Pb2ClF5 (I4mm)
functional: PET-MAD-S 1.6 (machine-learned potential)
remark: doubtful: the cell and its end members may not have kept one structure
energy of mixing from PbF3 and PbCl3 in the Fm-3m structure: 1.039 meV/atom